Simulation summary

## O vacancy in monoclinic HfO₂(010) stack with TiN(001) electrodes and 3.7 extra O per nm², in monoclinic HfO₂, 6.7 Å from the outermost electrode layer at interface 2, site with 3 Hf nearest neighbours, areal density 9.4×10¹³ cm⁻²
r2SCAN results
remark: one site in one model
charge state at the electrode's Fermi level: 2 e
number of Bader electrons that the electrode gains from the defect: 1.08
shortest distance across the vacancy, Hf-Hf: 3.68 Å

## an O vacancy in a stack of monoclinic HfO2(001) between TaN(001) electrodes, 6.2 Å from the electrode's outer plane at interface 2, in the monoclinic HfO2, at a site bonded to 3 Hf, 7.5×10¹³ per cm²
HSE06 results
remark: one site in one model
charge state at the electrode's Fermi level: 0.00 e
shortest distance across the vacancy, Hf-Hf: 3.26 Å